We ran our DFT code (PBEsol) on Si: silicon with 1 B added and 4 Si removed, in charge state −2, structure 209cd7 and found that its net change in energy since the start is -1.38 eV. We ran VASP (PBEsol with hybrid band edges) on Cd-doped (10^16.7 cm⁻³) InSe alloyed with 20% GaSe and grown at 325 °C with an anion share of 0.6 (remark: in holes, at the solubility limit) and found that its log10 doping limit (cm⁻³) is 14.78. We ran r2SCAN energies of spin-polarised determinants on the NV defect in diamond (charge state −1, back Ge) with strain components (−1.4, +0.6, −1) in percent and found that its singlet energy relative to the triplet is 0.21 eV. We ran DFT (r2SCAN) on BaAuSi (Immm) and found that its net magnetization is 0.00 μ_B/atom. When BaGa2H2 (P-3m1) is calculated with DFT (r2SCAN), the density is 5.29 g cm⁻³, the decomposition energy (negative if stable) is -92 meV per atom, the cohesive energy per atom is 3.03 eV/atom and the N(EF) is 0.04 per eV per atom. We ran DFT (r2SCAN) on Al2 Ca1 Zn1 (Cmcm) and found that its density is 3.36 g cm⁻³, its decomposition energy (negative if stable) is 75 meV per atom and its N(EF) is 0.34 per eV per atom. We ran r2SCAN+rVV10 on La3 S3 Sb1 (R3c) and found that its formation energy per atom is -2.21 eV/atom. We ran HSE06, with the vacuum from r2SCAN+rVV10 on the (001) surface of RbNaO (P4/nmm) and found that its ionisation energy calculated with HSE06 is 2.10 eV and its depth of the HSE06 conduction band minimum below the vacuum level is -1.72 eV. We ran DFT-PBE on the (310) face of Be1 Ni1 (Pm-3m) (spin polarisation off) and found that its surface energy σ is 2.55 J m-2. When the (001) face of Ca1 H4 N2 (C2/m) is calculated with r2SCAN+rVV10, the surface energy σ is 0.15 J m-2. We ran r2SCAN+rVV10 on TlSe-type In0.5Ga0.5Te and found that its formation energy per atom is -0.35 eV/atom. When Na2 P2 Pd1 (Cmcm) is calculated with r2SCAN+rVV10, the formation energy per atom is -0.52 eV/atom. When As1 Ca2 Cu1 F2 (P63/mmc) is calculated with DFT (r2SCAN), the density is 4.16 g cm⁻³, the decomposition energy (negative if stable) is 91 meV per atom and the cohesive energy per atom is 4.62 eV/atom. We ran r2SCAN+rVV10 on H2 Hf1 O6 P2 (P-3m1) and found that its density is 4.19 g cm⁻³, its decomposition energy (negative if stable) is -20 meV per atom and its cohesive energy per atom is 5.59 eV/atom. When Ca1 Cl6 Ge1 (P312) is calculated with vdW-DF-cx, the cell volume per atom is 28.2 Å³ per atom. We ran DFT-PBE on the (210) face of B2 PdBe and found that its WF is 4.60 eV.